DFT results

GaAlO<sub>3</sub> (gallium aluminum oxide) in Cm, biaxially strained by +0.5% in the (001) plane / PBE / volume per atom: 10.4 Å³/atom